An O atom (bonded to 2 In, 1 Ga and 1 Zn; 3.10 Å from the defect) at interstitial H (charge +1; as a hydroxyl; nearest metals Zn at 2.2 Å, Zn at 2.4 Å, In at 2.5 Å, Ga at 2.7 Å and Ga at 2.8 Å) in InGaZnO4 in the amorphous state was studied in LAK on r²SCAN geometries (remark: such values missed their lab check; a learned potential made the glass), where its ¹⁷O C_Q equals 2.57 MHz.